Simulation summary

ZnCd3Sn2O8 in No. 6 was studied in MACE-MPA-0 (machine-learned potential), where its volume equals 12.8 Å^3/atom. Within r2SCAN, the (1 1 0) surface of CaV2O6 (calcium metavanadate) in No. 12 (t_film = 10.4 Å) (remark: doubtful: it includes the strain energy of another functional's geometry) is found to have a specific surface energy of 0.56 J/m2. The (0 0 1) surface of B32 sodium thallide (t_film = 13.4 Å) was studied in PBEsol (remark: doubtful: it includes the strain energy of another functional's geometry), where its specific surface energy equals 0.44 J/m2. Within PBE, the (11-20) surface of SiGe in No. 187 (d_slab = 5.9 Å, hydrogen termination) (remark: doubtful: it includes the strain energy of another functional's geometry) is found to have a surface energy γ relative to the bulk crystal and gas-phase H2 of 0.244 J/m2.